DFT results

trigonal Ga₃PAsSb (#156), (11-20) surface plane, 6.0 Å film | r²SCAN | ionization potential: 5.20 eV
Cd2ZnSSe2 (I-4m2), (100) surface, 8.4 Å film | LDA | CBM depth below vacuum: 4.40 eV
orthorhombic BN (#42), ultrathin sheet, 3 layers | LDA (VWN) | calculated Eg: 3.66 eV; vs observed: BN (hexagonal, P63/mmc): band gap = 5.9 eV (monolayer, 298 K, approximate value)
HgZn2Te3 (P3m1) | Stillinger-Weber (force field) | wavenumber of the lowest-lying optical phonon at the Brillouin zone centre (negative if imaginary): 37.43 cm-1
Pt3S2Se4 (C2/m), (010) surface, 7.4 Å film | GGA-PBE (remark: doubtful: it includes the strain energy of another functional's geometry) | surface energy per unit area: 0.98 J m-2
B2Te5 (I4/m) | GGA-PBEsol | V/N: 25.4 Å³ per atom
ferroelectric TaLiO₃, V_Ta× defect, 40-atom cell, from the pure elements | SevenNet-0+D3(BJ) (machine-learned potential) | formation energy E_f: 17.89 eV
rhombohedral BiSbTe₃ (#160) | r2SCAN+D4 | calculated Eg: 0.24 eV
rock-salt BaTe, Hᵢ× defect, 32-atom cell, Te-rich | LDA | formation energy E_f: 1.32 eV
Ta2O5 (Cmmm), Cl substituting for O (site 3 of 3), under +1.5% of biaxial strain in the (001) plane, 1 in 20 | GGA-PBEsol | calculated widest DOS gap near the Fermi level EF: 2.070 eV | calculated highest occupied to lowest unoccupied eigenvalue gap: 0.000 eV; vs observed: undoped Ta2O5 (phase not stated): band gap = 4.0 eV (approximate)
HfZrCN (P4/mmm), (110) surface, 4.6 Å film | GGA-PBEsol | workfunction: 2.71 eV
CuSe2 (Pnnm) | PBE+D3(BJ) | density of states N(E) averaged over approximately EF ± 0.2 eV: 0.485 states/eV per atom